According to PBEsol, ordered InP0.2As0.4Sb0.4 (space group C2/m) (shear strain of +6.75% between the [001] and [010] directions) has a min. optical phonon freq. at Γ (imag. as negative) of 27.03 cm-1.

At the PBEsol level, SrAlO3 (space group Pm-3m) shows a min. optical phonon freq. at Γ (imag. as negative) of 194.8 cm-1.